| compound | case | functional | remark | ε(+4/+2) above E_V of bixbyite In₂O₃ [eV] |
|---|---|---|---|---|
| an O vacancy with added 2 H near the interface of amorphous Al2O3 on bixbyite In2O3(001) | 0.0 Å into the bixbyite In2O3 from interface 1 | TASK | one site in one model; the passivant doesn't stay bonded at the defect; a nearby site is lower; a lower state of another sort isn't counted; its depth differs with its charge; the same calculation in HSE06 missed its lab check | 0.35 |